rhombohedral As<sub>3</sub>Se<sub>4</sub> (R-3m) / rVV10 / density of states within about 0.2 eV of the Fermi energy 0.484 states/eV per atom
V5Co8 (R-3m), (10-11) surface, 11.8 Å film / BEEF-vdW (remark: doubtful) / density of states within about 0.2 eV of the Fermi energy 1.208 states/eV per atom / spin polarisation in the vicinity of the Fermi level -19.54 % / largest atomic spin magnetic moment 1.225 Bohr magnetons
rhombohedral Ta<sub>3</sub>TiC<sub>4</sub>(11-20) surface (R-3m), 7.8 Å slab / DFT-HSE06 / density of states within about 0.2 eV of the Fermi energy 0.245 states/eV per atom
orthorhombic Co<sub>2</sub>Pt<sub>6</sub>Ni(010) surface (Fmmm), 22.5 Å slab / BEEF-vdW / density of states within about 0.2 eV of the Fermi energy 0.992 states/eV per atom / spin polarisation in the vicinity of the Fermi level -55.46 % / largest atomic spin magnetic moment 2.051 Bohr magnetons